{"formula": "MgCdZn2Te4", "sg": "I-42m", "xc": "DD-RSH-CAM with spin-orbit coupling", "calculated excess of the least direct gap over the band gap by DD-RSH-CAM [eV]": 0.00}
{"formula": "tetragonal HgBeSe2", "sg": "P-4m2", "xc": "DD-RSH-CAM with spin-orbit coupling", "calculated excess of the least direct gap over the band gap by DD-RSH-CAM [eV]": 0.00}
{"formula": "MgAl2S4", "sg": "Imma", "xc": "DD-RSH-CAM", "calculated excess of the least direct gap over the band gap by DD-RSH-CAM [eV]": 0.00}
{"formula": "monoclinic AgBiCl4", "sg": "C2/c", "xc": "DD-RSH-CAM with spin-orbit coupling", "calculated excess of the least direct gap over the band gap by DD-RSH-CAM [eV]": 0.01}
{"formula": "monoclinic In4Sb2Se9", "sg": "P2_1/m", "xc": "DD-RSH-CAM with spin-orbit coupling", "calculated excess of the least direct gap over the band gap by DD-RSH-CAM [eV]": 0.12}
{"formula": "ilmenite-type KSbO3", "xc": "DD-RSH-CAM with spin-orbit coupling", "calculated excess of the least direct gap over the band gap by DD-RSH-CAM [eV]": 0.13}
{"formula": "monoclinic TlAlSiO4", "sg": "P2_1/c", "xc": "DD-RSH-CAM with spin-orbit coupling", "calculated excess of the least direct gap over the band gap by DD-RSH-CAM [eV]": 0.04}
{"formula": "cubic In2Ti2O7", "sg": "Fd-3m", "xc": "DD-RSH-CAM with spin-orbit coupling", "calculated excess of the least direct gap over the band gap by DD-RSH-CAM [eV]": 0.27}
{"formula": "orthorhombic Na4AgCl5", "sg": "Immm", "xc": "DD-RSH-CAM with spin-orbit coupling", "calculated excess of the least direct gap over the band gap by DD-RSH-CAM [eV]": 0.44}
{"formula": "Ag2SiSe3", "sg": "P21/c", "xc": "DD-RSH-CAM with spin-orbit coupling", "calculated excess of the least direct gap over the band gap by DD-RSH-CAM [eV]": 0.05}
{"formula": "LiTa3O8", "sg": "C2/c", "xc": "DD-RSH-CAM with spin-orbit coupling", "calculated excess of the least direct gap over the band gap by DD-RSH-CAM [eV]": 0.10}
{"formula": "mullite-type Bi2Ga4O9", "xc": "DD-RSH-CAM with spin-orbit coupling", "calculated excess of the least direct gap over the band gap by DD-RSH-CAM [eV]": 0.07}
{"formula": "orthorhombic Sc2H3As3O9", "sg": "Pnma", "xc": "DD-RSH-CAM with spin-orbit coupling", "calculated excess of the least direct gap over the band gap by DD-RSH-CAM [eV]": 0.00}
{"formula": "rhombohedral NaInS2", "sg": "R-3m", "xc": "DD-RSH-CAM with spin-orbit coupling", "calculated excess of the least direct gap over the band gap by DD-RSH-CAM [eV]": 0.23}
{"formula": "monoclinic In4Sb2S9", "sg": "P2_1/m", "xc": "DD-RSH-CAM with spin-orbit coupling", "calculated excess of the least direct gap over the band gap by DD-RSH-CAM [eV]": 0.08}
{"formula": "orthorhombic Mg2HgSe3", "sg": "Cmc2_1", "xc": "DD-RSH-CAM with spin-orbit coupling", "calculated excess of the least direct gap over the band gap by DD-RSH-CAM [eV]": 0.00}
{"formula": "rhombohedral Al4C3", "sg": "R-3m", "xc": "DD-RSH-CAM", "calculated excess of the least direct gap over the band gap by DD-RSH-CAM [eV]": 0.74}
{"formula": "tetragonal InAsS4", "sg": "I-4", "xc": "DD-RSH-CAM with spin-orbit coupling", "calculated excess of the least direct gap over the band gap by DD-RSH-CAM [eV]": 0.39}
{"formula": "chalcopyrite LiInSe2", "sg": "I-42d", "xc": "DD-RSH-CAM with spin-orbit coupling", "calculated excess of the least direct gap over the band gap by DD-RSH-CAM [eV]": 0.00}
{"formula": "NaAlSiO4", "sg": "P213", "xc": "DD-RSH-CAM", "calculated excess of the least direct gap over the band gap by DD-RSH-CAM [eV]": 0.04}
{"formula": "orthorhombic ZrSnO4", "sg": "Cmmm", "xc": "DD-RSH-CAM with spin-orbit coupling", "calculated excess of the least direct gap over the band gap by DD-RSH-CAM [eV]": 0.00}
{"formula": "tetragonal Cd3BeS4", "sg": "I-42m", "xc": "DD-RSH-CAM with spin-orbit coupling", "calculated excess of the least direct gap over the band gap by DD-RSH-CAM [eV]": 0.00}
{"formula": "orthorhombic ordered Mg0.75Zn0.25S", "sg": "Pmn2_1", "xc": "DD-RSH-CAM with spin-orbit coupling", "calculated excess of the least direct gap over the band gap by DD-RSH-CAM [eV]": 0.00}
{"formula": "rhombohedral ordered Cd0.8Zn0.2Te", "sg": "R3m", "xc": "DD-RSH-CAM with spin-orbit coupling", "calculated excess of the least direct gap over the band gap by DD-RSH-CAM [eV]": 0.00}
{"formula": "Ruddlesden–Popper Ba3Sn2O7", "xc": "DD-RSH-CAM with spin-orbit coupling", "calculated excess of the least direct gap over the band gap by DD-RSH-CAM [eV]": 0.23}
{"formula": "wolframite-type ScNbO4", "xc": "DD-RSH-CAM with spin-orbit coupling", "calculated excess of the least direct gap over the band gap by DD-RSH-CAM [eV]": 0.03}
{"formula": "monoclinic AgNbO3", "sg": "C2/m", "xc": "DD-RSH-CAM with spin-orbit coupling", "calculated excess of the least direct gap over the band gap by DD-RSH-CAM [eV]": 0.07}
{"formula": "α-Hg2MoO4", "sg": "C2/c", "xc": "DD-RSH-CAM with spin-orbit coupling", "calculated excess of the least direct gap over the band gap by DD-RSH-CAM [eV]": 0.07}
{"formula": "Ag4SiSe4", "sg": "I-4", "xc": "DD-RSH-CAM with spin-orbit coupling", "calculated excess of the least direct gap over the band gap by DD-RSH-CAM [eV]": 0.58}
{"formula": "orthorhombic BaAg2SiS4", "sg": "I222", "xc": "DD-RSH-CAM with spin-orbit coupling", "calculated excess of the least direct gap over the band gap by DD-RSH-CAM [eV]": 0.30}
{"formula": "rhombohedral Al6Ge5", "sg": "R-3c", "xc": "DD-RSH-CAM with spin-orbit coupling", "calculated excess of the least direct gap over the band gap by DD-RSH-CAM [eV]": 0.31}
{"formula": "LuVO4", "sg": "Cmcm", "xc": "DD-RSH-CAM with spin-orbit coupling", "calculated excess of the least direct gap over the band gap by DD-RSH-CAM [eV]": 0.00}